Computed values

At the r2SCAN molecular dynamics level, the recoil ejection of Hf from the surface of hydroxylated monoclinic HfO2(-111) (2.3 terminal and 2.3 bridging OH per nm²) with OH replaced by Cl at 3.1 per nm² (kick along the outward normal to the Hf atom, which has 5 Hf-O and 2 Hf-Cl bonds to the surface and lies 1.83 Å below the highest atom, 1.31 nm² cell at 0 K, one trajectory after a recoil of 20.13 eV, the departing fragment being the kicked atoms with any ligands that hung on them, less any that have broken away) shows a rise of the departing fragment at a time of 11.8 fs of 0.54 Å, a rise of the departing fragment at a time of 23.8 fs of 1.04 Å, a rise of the departing fragment at a time of 37.3 fs of 1.53 Å, a rise of the departing fragment at a time of 53.8 fs of 2.03 Å, a rise of the departing fragment at a time of 74.8 fs of 2.52 Å and a rise of the departing fragment at a time of 104.8 fs of 3.00 Å.